crystal, symmetry, case, theory, remark, result
MgC2, P42/mnm, "Au substituting for Mg, 12.5% Au", LAK, -, total spin moment per cell 1 μB; maximum local spin moment 0.460 μB
LiNi2IO6, R3, "neutral I-on-Li antisite, 40-atom cell", r²SCAN, doubtful, total spin moment per cell 1.997 μB
Mg4AlTaO8, F-43m, "Hf substituting for Ta, 1 in 4", PBEsol, "doubtful: the moment doesn't fit the electron count, so bands are partly filled on this k-mesh", total spin moment per cell 0.808 μB; maximum local spin moment 0.042 μB
rutile GeO2, P42/mnm, "Ir substituting for Ge, 1 in 16", HLE16, -, total spin moment per cell 0.999 μB; maximum local spin moment 0.627 μB
monoclinic PtRb2Te2, C2/m, "substitutional Fe on the Pt site, 1 out of 7", PBEsol, -, total spin moment per cell 2 μB; maximum local spin moment 2.025 μB
pyrochlore Sn2Nd2O7, -, "substitutional S on the O site (next to 4 Nd), 1 out of 28", PBEsol, -, total spin moment per cell 24 μB; maximum local spin moment 2.866 μB
cubic PtFeSc2, Fm-3m, "substitutional Ni on the Fe site, 1 out of 8", HSE06, doubtful, total spin moment per cell 3.714 μB; maximum local spin moment 1.773 μB
HfSnSe4, P-3m1, "As substituting for Se (next to 3 Sn), 1 in 16", r2SCAN+rVV10, "doubtful: the moment doesn't fit the electron count, so bands are partly filled on this k-mesh", total spin moment per cell 0.778 μB; maximum local spin moment 0.188 μB